First-principles data

formula & symmetry & system & functional & result & measured \\
\hline
hexagonal Ag2O & P-3m1 & on the lattice of Ag2F & DFT (PBE) & near-Fermi-level density of states (DOS, window half-width ≈ 0.2 eV) 0.866 states/eV per atom; average band velocity magnitude at EF 2.380 10⁵ m/s & - \\
Ti2CN & R3m & - & r2SCAN meta-GGA & near-Fermi-level density of states (DOS, window half-width ≈ 0.2 eV) 0.381 states/eV per atom; average band velocity magnitude at EF 4.282 10⁵ m/s; direction-averaged Drude plasma frequency 4.205 eV; free-carrier plasma energy in the ab plane 4.137 eV; free-carrier plasma energy in the c direction 4.338 eV; mean ρ0 × λ over crystal directions 12.99 10⁻¹⁶ Ω m² & - \\
Hg3Sb2 & P-3m1 & - & DFT (PBEsol) & near-Fermi-level density of states (DOS, window half-width ≈ 0.2 eV) 0.442 states/eV per atom & - \\
TiMoN & I41md & - & DFT-LDA & near-Fermi-level density of states (DOS, window half-width ≈ 0.2 eV) 0.765 states/eV per atom & - \\
anti-CdI2-type silver subfluoride & - & uniaxially strained by +2% along [1-100], zero transverse strain & PBE+D3(BJ) & near-Fermi-level density of states (DOS, window half-width ≈ 0.2 eV) 0.123 states/eV per atom & - \\
Heusler Pd2ScSn & Fm-3m & - & r2SCAN meta-GGA & near-Fermi-level density of states (DOS, window half-width ≈ 0.2 eV) 0.452 states/eV per atom; average band velocity magnitude at EF 5.298 10⁵ m/s & - \\
tetragonal yttrium dicarbide & I4/mmm & +2.25% [001]/[100] shear strain & r2SCAN meta-GGA & near-Fermi-level density of states (DOS, window half-width ≈ 0.2 eV) 0.242 states/eV per atom; average band velocity magnitude at EF 9.711 10⁵ m/s; direction-averaged Drude plasma frequency 7.124 eV; mean ρ0 × λ over crystal directions 10.37 10⁻¹⁶ Ω m² & - \\
MoNb & Cmme & - & r2SCAN meta-GGA & near-Fermi-level density of states (DOS, window half-width ≈ 0.2 eV) 0.634 states/eV per atom; average band velocity magnitude at EF 6.318 10⁵ m/s & - \\
fluorite-type LuH2 & Fm-3m & +2.25% biaxial strain in the (001) plane, other dimensions held & DFT (PBEsol) & near-Fermi-level density of states (DOS, window half-width ≈ 0.2 eV) 0.198 states/eV per atom; average band velocity magnitude at EF 7.080 10⁵ m/s; direction-averaged Drude plasma frequency 5.015 eV; free-carrier plasma energy in the ab plane 5.033 eV; free-carrier plasma energy in the c direction 4.978 eV; mean ρ0 × λ over crystal directions 14.17 10⁻¹⁶ Ω m² & - \\
rock-salt CdTe & Fm-3m & - & DFT (PBEsol) & near-Fermi-level density of states (DOS, window half-width ≈ 0.2 eV) 0.435 states/eV per atom; average band velocity magnitude at EF 5.902 10⁵ m/s; VRH shear modulus G 22.07 GPa; VRH Young's modulus 58.60 GPa; E − EZB 122.4 meV per atom; Poisson's ratio (Voigt–Reuss–Hill average) 0.328 & CdTe (F-43m): shear modulus = 14.2 GPa, Young's modulus = 36.5 GPa, Poisson's ratio = 0.4 \\
CaIr2 & Fd-3m & in the SrIr2 lattice & DFT (PBEsol) & near-Fermi-level density of states (DOS, window half-width ≈ 0.2 eV) 1.026 states/eV per atom; direction-averaged Drude plasma frequency 3.422 eV; mean ρ0 × λ over crystal directions 12.29 10⁻¹⁶ Ω m² & - \\
Cu2Sc & I4/mmm & - & DFT-LDA & near-Fermi-level density of states (DOS, window half-width ≈ 0.2 eV) 0.374 states/eV per atom; average band velocity magnitude at EF 5.091 10⁵ m/s & - \\
C3NbTa2 & I4/mmm & - & DFT (PBEsol) & near-Fermi-level density of states (DOS, window half-width ≈ 0.2 eV) 0.281 states/eV per atom; VRH shear modulus G 237.8 GPa; VRH Young's modulus 577.3 GPa; C11 643.3 GPa; C12 258.9 GPa; C13 112.2 GPa & - \\
fluorite-type AuGa2 & - & +1.5% equibiaxial strain in (001) & LDA (VWN) & near-Fermi-level density of states (DOS, window half-width ≈ 0.2 eV) 0.318 states/eV per atom; average band velocity magnitude at EF 11.02 10⁵ m/s & - \\
TaNi3 & I4/mmm & on the lattice of TaGa3 & DFT (PBE) & near-Fermi-level density of states (DOS, window half-width ≈ 0.2 eV) 0.537 states/eV per atom; average band velocity magnitude at EF 3.465 10⁵ m/s; max. atomic spin moment ms 0.000 μ_B & - \\
HfRuTi2N4 & P4mm & on the lattice of HfZrTi2N4 & r2SCAN meta-GGA & near-Fermi-level density of states (DOS, window half-width ≈ 0.2 eV) 0.544 states/eV per atom & - \\